{"compound": "CoNiCuAl3", "space_group": "Cmcm", "system": "at 9 GPa", "method": "PET-OMAD-S (machine-learned potential)", "volume [Å³ per atom]": 11.5}
{"compound": "8H-zinc sulfide", "space_group": "P63mc", "system": "-3% biaxial strain in the (0001) plane, other dimensions held", "method": "DFT (LDA)", "hole conductivity effective mass (directional harmonic mean) [mₑ]": 0.433, "ΔE vs. the undeformed cell [meV per atom]": 23.25, "average in-plane stress (tensile positive) [GPa]": -6.986, "measured": "unstrained ZnS (phase not stated): hole mass = 0.59 m_e"}
{"compound": "Pt3CuSe4", "system": "nanosheet", "method": "DFT-PBE", "average nearest-neighbor distance [Å]": 2.469, "out-of-plane distance between the outermost atoms [Å]": 1.550, "unit-cell edge length a [Å]": 6.714, "⟨d⟩ from the Cu site to its 4 NNs [Å]": 2.479}
{"compound": "BaPbHf2O6", "space_group": "Amm2", "method": "DFT-PBEsol", "volume [Å³ per atom]": 14.2}